Calculated properties

| Formula | System | Method | Remark | Result |
|---|---|---|---|---|
| Ni growth on Ni(111) by thermal ALD with Ni(tmeda)Cl2 and Si2H6 pulses, in that order | doses: 10 Pa for 2 s then 100 Pa for 10 s, with 5 s purges, tmeda: tetramethylethylenediamine | a mean-field microkinetic model on r2SCAN+rVV10//rev-vdW-DF2 (worse than guessing on published processes) | this model missed its lab check; the model has no sink for the precursor's carbon, so any that stays limits growth; some by-products' volatility is assumed; the precursor may be bound too weakly, as this method favours another spin; self-limited growth, with solid Ni2Si favoured | net Ni growth per cycle (300 °C) 1.9 atoms/nm² |
| thermal ALD of NiSi on Ni/Si-terminated NiSi(010) (axes b < a < c) from Ni(acac)2, then SiH2Cl2 | doses: 10 Pa for 2 s then 100 Pa for 10 s, with 5 s purges, acac: acetylacetonate | a mean-field microkinetic model on RPBE//rev-vdW-DF2 (worse than guessing on published processes) | this model missed its lab check; may include a sideways shift of the top layer, which this method favours; the precursor already loosens a ligand as it lands; the model has no sink for the precursor's carbon, so any that stays limits growth; saturation is unsure, as dense layers rebuild the surface; no growth of NiSi, with solid SiO2 favoured; that may be false, as this functional puts deposition too far uphill | net Ni growth per cycle (100 °C) 0.00 atoms/nm²; net Si growth per cycle (100 °C) 0.00 atoms/nm²; net Ni growth per cycle (200 °C) 0.00 atoms/nm²; net Si growth per cycle (200 °C) 0.00 atoms/nm² |
| thermal ALD of Ni2Si on Ni-terminated δ-Ni2Si(100) (b < a < c setting) using a Ni(CH2CHCH2)2/SiCl4/H2 pulse sequence | doses: 10 Pa for 2 s then 100 Pa for 10 s then 100 Pa for 10 s, with 5 s purges | a mean-field microkinetic model on rev-vdW-DF2 (worse than guessing on published processes) | this model missed its lab check; growth from the precursor alone may be false; the precursor already loosens a ligand as it lands; the model has no sink for the precursor's carbon, so any that stays limits growth; unlimited, CVD-like growth from an endless supply of gas, off the film's composition, with solid C favoured | net Ni growth per cycle (300 °C) 570 atoms/nm² |